DFT results

crystal & symmetry & case & functional & remark & result \\
\hline
3C-carborundum & - & carbon-carbon pair ($\mathrm{C_{Si}}$–$\mathrm{C_{Si}}$), 3C polytype, charge +1, spin 1/2, about Cs symmetry, nucleus: Si with 4 C at 1.88 to 1.92 Å, 4.3 Å from the atom with the most spin & DD-PBE0 on HSE06 geometries & - & Voronoi spin population of the atom 0.011 electrons \\
monoclinic hafnium(IV) oxide & P2$_{1}$/c, No. 14 & fluorine-niobium pair ($\mathrm{F_{O}}$–$\mathrm{Nb_{Hf}}$), charge 0, spin 1, on the O site with 3 Hf at a mean 2.08 Å, about C1 symmetry, nucleus: Hf with 7 O at 2.02 to 2.26 Å, 3.92 Å from the atom with the most spin & DD-PBE0 on HSE06 geometries & - & Voronoi spin population of the atom 0.011 electrons \\
diamond cubic elemental silicon & - & indium-cobalt pair ($\mathrm{In_{Si}}$–$\mathrm{Co_{i}}$), charge 0, spin 1, about C3v symmetry, nucleus: Si with 4 Si at 2.33 to 2.39 Å and 1 Co at 2.46 Å, 2.46 Å from the atom with the most spin, mean of 3 alike & PBEsol on HSE06 geometries & - & Voronoi spin population of the atom 0.021 electrons \\
α-quartz silicon(IV) oxide & P3$_{2}$21, No. 154 & germanium-copper pair ($\mathrm{Ge_{Si}}$–$\mathrm{Cu_{i}}$), charge 0, spin 1/2, about C1 symmetry, nucleus: Si with 4 O at 1.61 to 1.62 Å, 2.78 Å from the atom with the most spin & HSE06 & this charge is never the stable one & Voronoi spin population of the atom 0.006 electrons; p-orbital spin population in the atom's PAW sphere 0.002 electrons; d-orbital spin population in the atom's PAW sphere 0.003 electrons \\
hexagonal lanthanum sesquioxide & - & nitrogen-nitrogen pair ($\mathrm{N_{O}}$–$\mathrm{N_{O}}$), charge -1, spin 1/2, on the O site with 6 La at a mean 2.73 Å and the O site with 4 La at a mean 2.39 Å, about Cs symmetry, nucleus: La with 2 N at 2.34 to 2.78 Å and 5 O at 2.37 to 2.83 Å, 2.78 Å from the atom with the most spin, mean of 2 alike & PBEsol on HSE06 geometries & this charge is never the stable one & Voronoi spin population of the atom 0.008 electrons \\
monoclinic ZrO2 & P21/c & C on O's site next to Sr on Zr's site, charge -1, spin 1/2, on the O site with 3 Zr at a mean 2.09 Å, about C1 symmetry, nucleus: Zr with 6 O at 2.04 to 2.32 Å and 1 C at 2.27 Å, 2.27 Å from the atom with the most spin & r2SCAN on HSE06 geometries & - & Voronoi spin population of the atom 0.012 electrons \\
hafnium zirconate & Pc, No. 7 & fluorine-lanthanum pair ($\mathrm{F_{O}}$–$\mathrm{La_{Hf}}$), polar orthorhombic phase, Hf and Zr in alternate (001) planes, charge -1, spin 1/2, on the O site with 1 Hf and 2 Zr at a mean 2.11 Å, about C1 symmetry, nucleus: F with 2 Zr at 2.16 to 2.19 Å and 1 La at 2.44 Å, part of the defect, 2.16 Å from the atom with the most spin & r2SCAN on HSE06 geometries & - & Voronoi spin population of the atom 0.012 electrons \\
zinc-blende GaP & F-43m & Si on Ga's site next to Te on P's site, charge +1, spin 1/2, about C3v symmetry, nucleus: Ga with 4 P at 2.36 to 2.37 Å, 7.74 Å from the atom with the most spin, mean of 6 alike & DD-PBE0 on HSE06 geometries & this charge is never the stable one & Voronoi spin population of the atom 0.003 electrons \\
BN & F-43m & Cr on B's site, charge -1, spin 2, about Cs symmetry, nucleus: Cr with 4 N at 1.84 to 1.87 Å, part of the defect and with the most spin & HSE06 & - & Voronoi spin population of the atom 3.273 electrons; PAW-sphere s spin population of the atom 0.027 electrons; p-orbital spin population in the atom's PAW sphere 0.113 electrons; d-orbital spin population in the atom's PAW sphere 3.145 electrons \\
zincblende SiGe & - & nickel-on-silicon substitution ($\mathrm{Ni_{Si}}$), an ordered alloy, charge +1, spin 1/2, about C3v symmetry, nucleus: Si with 4 Ge at 2.40 Å, 7.86 Å from the atom with the most spin, mean of 3 alike & PBEsol on HSE06 geometries & sensitive to the k-mesh & Voronoi spin population of the atom 0.008 electrons \\
HfSiO4 & I41/amd & Mn on Hf's site, charge +2, spin 5/2, about Cs symmetry, nucleus: Si with 4 O at 1.60 to 1.66 Å, 2.64 Å from the atom with the most spin & HSE06 & - & Voronoi spin population of the atom 0.004 electrons; PAW-sphere s spin population of the atom 0.002 electrons; p-orbital spin population in the atom's PAW sphere 0.003 electrons; d-orbital spin population in the atom's PAW sphere 0.001 electrons \\
cubic gallium monoarsenide & - & carbon-gallium pair ($\mathrm{C_{As}}$–$\mathrm{Ga_{As}}$), charge 0, spin 1/2, about Cs symmetry, nucleus: Ga with 4 As at 2.45 to 2.48 Å, 6.04 Å from the atom with the most spin, mean of 2 alike & PBEsol on HSE06 geometries & probably depends on the cell's size & Voronoi spin population of the atom 0.012 electrons \\
w-aluminium nitride & - & zirconium-hydrogen pair ($\mathrm{Zr_{Al}}$–$\mathrm{H_{i}}$), charge -1, spin 1/2, about Cs symmetry, nucleus: Zr with 1 H at 1.85 Å and 5 N at 2.09 to 2.81 Å, part of the defect and with the most spin & DD-PBE0 on HSE06 geometries & - & Voronoi spin population of the atom 0.517 electrons \\
ZrSiO4 & I41/amd & vacancy of O next to a vacancy of Si, charge -3, spin 1/2, about Cs symmetry, nucleus: Zr with 7 O at 2.00 to 2.36 Å, 3.71 Å from the atom with the most spin & r2SCAN on HSE06 geometries & - & Voronoi spin population of the atom 0.196 electrons \\
beta-Si3N4 & P63/m & Nb on Si's site, charge -1, spin 1, about Cs symmetry, nucleus: Si with 4 N at 1.69 to 1.75 Å, 3.34 Å from the atom with the most spin, mean of 2 alike & HSE06 & - & Voronoi spin population of the atom 0.010 electrons; PAW-sphere s spin population of the atom 0.004 electrons; p-orbital spin population in the atom's PAW sphere 0.004 electrons; d-orbital spin population in the atom's PAW sphere 0.002 electrons \\